First-principles data

CuSr2O2ClBr (space group I4mm) by PBEsol -> mean density of states in a window of roughly ±0.2 eV centred on E_F 0.125 states/eV per atom